Simulation summary

Task: estimate the SevenNet-0 (machine-learned potential) result for Co2Fe9Pd (space group P4/mmm, #123).
Answer: Hill-averaged shear modulus GH 34.45 GPa, Hill-averaged Young's modulus 98.64 GPa, elastic tensor component C11 321.4 GPa, elastic tensor component C12 157.9 GPa, elastic tensor component C13 238.2 GPa and elastic tensor component C33 254.6 GPa

Q: What does rVV10 give for C5H5I3GaN (space group P2_1/c, #14) (cell parameters taken from C5H5Br3GaN)?
A: The Hill-averaged shear modulus GH is 6.39 GPa, the Hill-averaged Young's modulus is 17.75 GPa and the isotropic Poisson ratio (VRH) is 0.388.

Task: estimate the PET-OMat-S (machine-learned potential) result for GaSe4V (space group P-1, #2).
Answer: Hill-averaged shear modulus GH 22.78 GPa, Hill-averaged Young's modulus 59.15 GPa, maximum zone-centre vibrational frequency of the computational cell 308.8 cm-1, energy relative to the ordered Pnc2 structure -7.632 meV atom⁻¹, isotropic Poisson ratio (VRH) 0.298 and isotropic aggregate VP 3.749 km/s

Q: What does PET-OMAD-S (machine-learned potential) give for Cd3GaLu4 (space group P4/mmm, #123)?
A: The Hill-averaged shear modulus GH is 26.26 GPa, the Hill-averaged Young's modulus is 69.88 GPa, the elastic tensor component C11 is 85.69 GPa, the elastic tensor component C12 is 58.76 GPa, the elastic tensor component C13 is 61.64 GPa and the elastic tensor component C33 is 82.05 GPa.

Task: estimate the SOGGA result for AsBaK (space group F-43m, #216) (cell parameters taken from KBaSb).
Answer: Hill-averaged shear modulus GH 8.19 GPa, Hill-averaged Young's modulus 19.89 GPa, elastic tensor component C11 32.16 GPa, elastic tensor component C12 1.37 GPa and elastic tensor component C44 5.21 GPa

Q: What does PET-OMat-S (machine-learned potential) give for Ag2Al5Cu2Ni (space group Cm, #8)?
A: The Hill-averaged shear modulus GH is 51.32 GPa, the Hill-averaged Young's modulus is 131.8 GPa, the isotropic Poisson ratio (VRH) is 0.284, the isotropic aggregate VP is 5.398 km/s, the speed of sound (shear waves, polycrystal) is 2.963 km/s and the Debye temperature from elastic constants is 396.7 K.

Task: estimate the MACE-MPA-0 (machine-learned potential) result for Co2CuZr3 (space group P4/mmm, #123).
Answer: Hill-averaged shear modulus GH 27.29 GPa, Hill-averaged Young's modulus 76.07 GPa, elastic tensor component C11 153.3 GPa, elastic tensor component C12 98.74 GPa, elastic tensor component C13 101.6 GPa and elastic tensor component C33 166.7 GPa

Task: estimate the PET-OMAD-S (machine-learned potential) result for AuGa4InSe8 (space group P-42m, #111).
Answer: Hill-averaged shear modulus GH 20.88 GPa, Hill-averaged Young's modulus 52.95 GPa, elastic tensor component C11 61.56 GPa, elastic tensor component C12 41.01 GPa, elastic tensor component C13 24.60 GPa and elastic tensor component C33 47.93 GPa

Q: What does r²SCAN give for LiNaS4V2 (space group P-3m1, #164) (cell parameters taken from NaLiTa2S4)?
A: The Hill-averaged shear modulus GH is 46.48 GPa, the Hill-averaged Young's modulus is 110.1 GPa, the elastic tensor component C11 is 144.1 GPa, the elastic tensor component C12 is 33.25 GPa and the elastic tensor component C13 is 13.98 GPa.

Q: What does PBEsol give for Hg3STe3Zn (space group R3m, #160)?
A: The Hill-averaged shear modulus GH is 14.76 GPa, the Hill-averaged Young's modulus is 39.95 GPa, the elastic tensor component C11 is 70.59 GPa, the elastic tensor component C12 is 37.12 GPa, the elastic tensor component C13 is 28.90 GPa and the elastic tensor component C33 is 77.39 GPa.

Task: estimate the PET-OMat-S (machine-learned potential) result for Cr4PtRh (space group F-43m, #216).
Answer: Hill-averaged shear modulus GH 100.8 GPa, Hill-averaged Young's modulus 263.6 GPa, elastic tensor component C11 358.8 GPa, elastic tensor component C12 163.0 GPa, elastic tensor component C44 102.8 GPa and isotropic Poisson ratio (VRH) 0.307

Q: What does PET-OMat-S (machine-learned potential) give for C5CuN6OOs (space group I4mm, #107)?
A: The Hill-averaged shear modulus GH is 14.26 GPa, the Hill-averaged Young's modulus is 37.91 GPa, the elastic tensor component C11 is 93.94 GPa, the elastic tensor component C12 is 79.68 GPa, the elastic tensor component C13 is 5.90 GPa and the elastic tensor component C33 is 37.65 GPa.